DFT results

Compound & Space group & System & Method & Remark & Result \\
\hline
(010) ordered In0.4Ga0.2Al0.4As surface & Cm & thickness t = 6.2 Å & HSE06@PBE & - & ionization potential 5.5 eV \\
Ag5HgSbO6 & P-31c & neutral Sb on the Ag site (SbAg) (3-fold site), pure-element reservoirs, 26-atom supercell & LDA & doubtful: it includes the strain energy of another functional's geometry & energy of formation -0.7 eV \\